First-principles data

When a 2-atom Ta cluster on Cu(100) (lowest form found, unreacted with the surface) is calculated with PBEsol (remark: the same calculation in r2SCAN+rVV10 missed its lab check), the binding energy per atom against isolated adatoms (positive if bound) is 1.10 eV, the energy to detach one atom as an isolated adatom is 2.20 eV, the energy per atom relative to the bulk metal is 2.57 eV and the binding energy per atom against free atoms (positive if bound) is 6.36 eV.
We ran ωB97M-V//ωB97X-D3(BJ) on gaseous Ni(PH3) (name: (phosphine)nickel) and found that its electronic energy of the triplet relative to the singlet is 0.18 eV.